At the PBE0-D3(BJ)//ωB97X-D3(BJ) level, the gas-phase dissociative electron attachment e⁻ + SiMe3(NHSiMe3) → SiMe2(NHSiMe3)⁻ + CH3 (remark: not checked against measurements) shows a thermochemical threshold energy at 0 K of 2.90 eV.

According to r2SCAN+SOC + Boltzmann transport with a constant mean free path, La6Ge3I5 (C2/m) (r2SCAN structure, axes b < c < a) (remark: not checked against measurements; without dispersion, so weakly bound layers or chains may lie too far apart) has a transverse orbital magnetoresistance Δρ/ρ (averaged over three axes, with field times mean free path at 100 T nm) of 2.8 %, a transverse orbital magnetoresistance Δρ/ρ (averaged over three axes, with field times mean free path at 1000 T nm) of 75 %, a longitudinal orbital magnetoresistance Δρ/ρ (averaged over three axes, with field times mean free path at 100 T nm) of 0.94 % and a longitudinal orbital magnetoresistance Δρ/ρ (averaged over three axes, with field times mean free path at 1000 T nm) of 13 %.

According to DFT-LDA, an anatase cell of 8 TiO2 units with 1 of its titanium atoms replaced by zirconium ((001)-oriented film under 0% biaxial strain, space group P-42m, axes of the ideal anatase cell with a ≤ b, single domain, 0 K, constant strain) (remark: the same calculation in r2SCAN+rVV10 missed its lab check) has a permittivity between fields of ±1 MV/cm (normal to the film) of 25.1, a polarization induced by 1 MV/cm (normal to the film) of 2.13 μC/cm² and an energy density stored at 1 MV/cm (normal to the film) of 1.06 J/cm³.

At the HSE06 on r2SCAN geometries (VASP) level, Ge substituting for Si at the (111) coherent twin boundary in silicon (Fd-3m) (charge state 0, relative to its bulk site) (remark: not checked against measurements) shows a site energy (1.2 Å from the fault's middle, in hexagonal stacking) of -0.013 eV and a site energy (2.0 Å from the fault's middle, in cubic stacking) of 0.004 eV.

At the RPBE//rev-vdW-DF2 level, MoH2(cyclo[C(CHCH3)CHCHCHCH])(EtCp) adsorbed on Mo(110) (remark: the same calculation in rev-vdW-DF2 missed its lab check) shows a formation energy (against Mo(s), CH4(g) and H2(g)) of 14.28 eV.

At the r2SCAN+rVV10 level, the reaction O-MoCl4* + AlHMe2 → O-MoHCl3* + AlMe2Cl (ligand swap with a co-reactant; following O-H* + MoCl5 → O-MoCl4* + HCl; the grafted Mo is bonded to one O of the surface) on α-cristobalite SiO2(101) with 4.9 single silanols per nm² (1.63 nm² cell) shows a zero-point correction to the activation barrier (from the adsorbed state) of 0.00 eV, a zero-point correction to the transition-state energy (relative to the separated reactants) of 0.11 eV, a zero-point correction to the adsorption energy before reaction of 0.11 eV and a zero-point correction to the reaction energy (from the separated reactants to the separated products) of 0.05 eV.

At the RPBE level, iridium (Fm-3m) (relaxed shear on the (111) plane in the [11-2] direction at a fixed hydrostatic pressure of −2 GPa, stress and strain measured from equilibrium at that pressure) (remark: not checked against measurements; in r2SCAN an instability sets in before the peak) shows an ideal shear strength (first peak of the true stress) of 17.4 GPa and an engineering shear strain at the peak stress of 15 %.

At the RPBE ΔSCF on r2SCAN+rVV10 geometries level, a C atom (in C6H5CoO; bonded to O and Co, and to 3 W of the surface) of reacted CoCp(CO)2 (split into C6H5CoO (on W) and CO (on W)) on adsorbate-free W (110) facet (at a coverage of 0.88/nm²) (remark: its lab check passed, but had no case like this; other products may be lower) shows a core-level C 1s binding energy (from the Fermi level, calibrated to one measured line) of 284.38 eV.

According to transition-state theory with Eckart tunneling on PBE0-D3(BJ)//ωB97X-D3(BJ), the gas-phase ligand exchange Mo(CH2CHCH2)Cp(CO)2 + Si2H6 → MoHCp(CO)2 + CH2CHCH2SiH2SiH3 (remark: not checked against measurements) has a log10 of the rate constant in cm³ molecule⁻¹ s⁻¹ (100 °C, high-pressure limit) of -36.5, a log10 of the rate constant in cm³ molecule⁻¹ s⁻¹ (200 °C, high-pressure limit) of -32.0, a log10 of the rate constant in cm³ molecule⁻¹ s⁻¹ (300 °C, high-pressure limit) of -29.0 and a log10 of the rate constant in cm³ molecule⁻¹ s⁻¹ (400 °C, high-pressure limit) of -26.9.

According to r2SCAN-D4/SMD//B3LYP-D4, the aqueous cleavage of the Si-Si bond of SiF-Si at a corner of a ten-atom cage cut from silicon and capped with H, as on a (111) face (a cluster model of silicon) by F⁻ (with 3 extra explicit water molecules and 1 M etchant, via an associative route) (remark: this method missed its lab check; the change with temperature is unreliable; rough, as its top isn't a saddle; B3LYP-D4 and ωB97M-V disagree, so the saddle may be misplaced) has a log10 of the Eyring rate per bond in s⁻¹ (80 °C, 1 mol/L of etchant) of -0.3.

According to HSE06 on r2SCAN+rVV10 geometries, a Pbcn HfO2 (001) slab in vacuum (5 cation layers) (hkl relative to a 4.9 Å × 5.7 Å × 5.2 Å cell, unpassivated) (remark: not checked against measurements; the k-mesh can miss a band edge) has an ionisation energy (mean of both faces) of 7.54 eV, an electron affinity (mean of both faces) of 2.46 eV and a calculated band gap (counting any surface states) of 5.08 eV.

According to r2SCAN meta-GGA, O at the Σ13 (320)[001] symmetric tilt grain boundary in fcc Cu (ground-state solute position, one solute per 0.69 nm² of boundary) has a shortest O-Cu distance from the solute of 2.03 Å, a Bader charge of the O solute of -1.14 e and a Voronoi volume of the O solute of 9.1 Å³.